* KSbS₃ (Pc, #7): r²SCAN+rVV10 ρ 2.99 g/cc, E_hull (compound itself excluded from the hull) 121 meV/atom, cohesive energy E_c 3.16 eV atom⁻¹
* LaI (P6̄m2, #187): r²SCAN+rVV10 ρ 6.57 g/cc, cohesive energy E_c 4.09 eV atom⁻¹, density of states at the Fermi level 0.34 per eV per atom
* CsMnFe₂Se₄ (P2, #3): r2SCAN ρ 4.08 g/cc, E_hull (compound itself excluded from the hull) 21 meV/atom, cohesive energy E_c 3.76 eV atom⁻¹
* V₄CrIrSi₂ (Pm, #6): r2SCAN ρ 8.29 g/cc, cohesive energy E_c 5.39 eV atom⁻¹, density of states at the Fermi level 0.583 per eV per atom